Computed values

| formula | case | functional | remark | log10 of the net rate per site in s⁻¹ at 150 °C, for this reaction in the absence of competing ones | log10 of the net rate per site in s⁻¹ at 250 °C, for this reaction in the absence of competing ones | log10 of the net rate per site in s⁻¹ at 350 °C, for this reaction in the absence of competing ones | log10 of the net rate per site in s⁻¹ at 450 °C, for this reaction in the absence of competing ones |
|---|---|---|---|---|---|---|---|
| clean Ru(0001) | reaction SiH3(NiPr2) → SiH3* + NiPr2* (SiH3(NiPr2) = (diisopropylamino)silane), 1.01 nm² cell, gas at 10 Pa | transition-state theory on r2SCAN+rVV10 | this method missed its lab check on sticking probabilities; a lower, reacted state exists; other bonds change too; with estimated vibrations | 4.3 | 4.3 | 4.3 | 4.2 |